Calculations on monoclinic C<sub>10</sub>H<sub>18</sub>N<sub>2</sub>O<sub>8</sub>Zn (P2<sub>1</sub>/c, #14) with r²SCAN+rVV10 yield a m<sub>h</sub>* along c of 1.4 m_e and a m<sub>h</sub>* (∥ b) of 2.0 m_e.
With r²SCAN+rVV10, we obtain for orthorhombic Sr<sub>2</sub>CdP<sub>2</sub> (Cmc2<sub>1</sub>, #36) an a-axis hole mass m<sub>h</sub>,a of 0.25 m_e, a m<sub>h</sub>* (∥ b) of 0.88 m_e and a m<sub>h</sub>* along c of 1.5 m_e.
Calculations on Li4Ra3As4 (Immm) with r²SCAN+rVV10 yield a m<sub>h</sub>* (∥ b) of 0.32 m_e, an a-axis hole mass m<sub>h</sub>,a of 0.33 m_e and a m<sub>h</sub>* along c of 7.5 m_e.
Calculations on triclinic Ag<sub>4</sub>P<sub>3</sub>Se<sub>4</sub> (P-1, #2) with DFT (r2SCAN) yield a hole eff. mass (18° from bc-plane normal) of 1.0 m_e, a m<sub>h</sub> at 17° to the (001) plane normal of 2.5 m_e and a hole effective mass at 21° from the b axis of 3.5 m_e.
Calculations on triclinic C<sub>12</sub>H<sub>17</sub>ClN<sub>4</sub>O (P-1, #2) with r²SCAN+rVV10 yield a m<sub>h</sub>* (11° from a) of 2.0 m_e, a m<sub>h</sub> at 12° to the (001) plane normal of 8.0 m_e and a hole effective mass m<sub>h</sub>* at 2° from the b* axis of 41 m_e.
Calculations on triclinic Sc(NO<sub>3</sub>)<sub>2</sub>(OH)·3H<sub>2</sub>O (P-1, #2) with r²SCAN+rVV10 yield a m<sub>h</sub>* (15° from a) of 16 m_e and a hole effective mass m<sub>h</sub>* at 20° to the [1−11] axis of 22 m_e.
With r²SCAN+rVV10, we obtain for rhombohedral SnGe<sub>3</sub>Br<sub>8</sub> (R-3m, #166) a basal-plane hole effective mass of 2.0 m_e and a m<sub>h</sub>* along c of 3.7 m_e.
With DFT (r2SCAN), we obtain for orthorhombic RbAg<sub>2</sub>ZnF<sub>5</sub> (Immm, #71) a m<sub>h</sub>* (∥ b) of 1.8 m_e, an a-axis hole mass m<sub>h</sub>,a of 11 m_e and a m<sub>h</sub>* along c of 15 m_e.
Calculations on orthorhombic Mg<sub>2</sub>NbBO<sub>6</sub> (Pnma, #62) with DFT (r2SCAN) yield a m<sub>h</sub>* (∥ b) of 3.1 m_e, a m<sub>h</sub>* along c of 4.6 m_e and an a-axis hole mass m<sub>h</sub>,a of 5.7 m_e.
Calculations on RbAs2Cl8 (C2/m) with r²SCAN+rVV10 yield a hole effective mass m<sub>h</sub>* at 18° to the [101] axis of 9.5 m_e and a m<sub>h</sub>* (∥ b) of 23 m_e.
Calculations on orthorhombic CaTi<sub>2</sub>O<sub>2</sub>(PO<sub>4</sub>)<sub>2</sub> (Fdd2, #43) with DFT (r2SCAN) yield a m<sub>h</sub>* (∥ b) of 1.1 m_e, an a-axis hole mass m<sub>h</sub>,a of 1.5 m_e and a m<sub>h</sub>* along c of 4.2 m_e.
With DFT (r2SCAN), we obtain for Li2PuGeSe4 (P2/m) a hole effective mass m<sub>h</sub>* at 2° from [001] of 0.68 m_e, a m<sub>h</sub>* (∥ b) of 0.76 m_e and a hole eff. mass (2° from bc-plane normal) of 1.6 m_e.